Formula & Space group & Case & Theory & Remark & Result \\
\hline
rhombohedral NaNCO & #160 & under 7.5 GPa & GW (G₀W₀@PBE) & - & calculated band-gap energy 7.85 eV \\
Ca3AgAl3Sn2 & P-62m & - & rSCAN & doubtful: it includes the strain energy of another functional's geometry & ΔH$_{f}$ -0.49 eV atom⁻¹ \\
orthorhombic Al$_{4}$GaSbAs$_{4}$ & #44 & under 6 GPa & DFT-r2SCAN & - & calculated band-gap energy 1.02 eV \\
tetragonal Hf$_{2}$CN & #129 & - & GAM & - & calculated band-gap energy 0.00 eV \\